NiSe in R3m was studied in LAK, where its density of states within about 0.4 eV of the Fermi energy equals 0.478 states/eV per atom.
A substitutional W impurity at the Hf site (next to 2 C and 4 N) in Hf3C2N in I4/mmm (1 in 15) was studied in revTPSS, where its density of states within about 0.4 eV of the Fermi energy equals 0.195 states/eV per atom.
Within r2SCAN, a 2D sheet of SnBiSbTe4 in C2/m (1 layer) (remark: doubtful: it includes the strain energy of another functional's geometry) is found to have an E_f of -0.21 eV per atom.
the (010) ordered Ta0.5Nb0.5Al3 surface in C2/m (9.6 Å film) was studied in vdW-DF (remark: doubtful: it includes the strain energy of another functional's geometry), where its surface energy σ equals 1.91 J/m².
Mg5Zn2O7 in C2/m was studied in MACE-MPA-0 (machine-learned potential), where its lowest q = 0 optical phonon frequency ν_opt (minus sign if imaginary) equals 140.2 cm^-1.
A neutral Al monovacancy in alpha-Al2O3 (40-atom cell) was studied in LDA, where its total spin moment per cell equals 3 Bohr magnetons and its largest on-site spin moment equals 0.352 Bohr magnetons.
Within r2SCAN, the (001) body-centered cubic Ta surface (4.9 Å film) is found to have an E_vac − E_F of 3.74 eV. In the lab, the (001) surface of Ta (Im-3m) shows a work function of 4.15 eV (single crystal, (001) face).
Within r2SCAN, Ba2LaTaO6 in Pm is found to have a lattice parameter along the a axis of 4.069 angstrom, a cell length b of 7.985 angstrom and a c-axis length of 5.571 angstrom.